Calculated properties

formula; space group; case; theory; result
Re3Al; Cmcm; Ga substituting for Al, 1 in 6; DFT-PBEsol; N(E) within ~0.4 eV of EF 0.626 states/eV per atom
hafnium titanium nitride (HfTiN2); P2/m, no. 10; neutral Ti-site vacancy (site 2 of 2), periodic cell with 24 atoms; DFT-PBEsol; N(E) within ~0.4 eV of EF 0.317 states/eV per atom
HfZr3Au6In6 intermetallic; I-42m, no. 121; -; DFT-PBE; "N(E) within ~0.4 eV of EF 0.648 states/eV per atom; formation energy referenced to the P-4m2 phases of Zr2Au3In3 and Hf2Au3In3 5.726 meV per atom"
HfTaC2; Cm; N substituting for C (site 1 of 6), 8.33% N; DFT-PBE; N(E) within ~0.4 eV of EF 0.268 states/eV per atom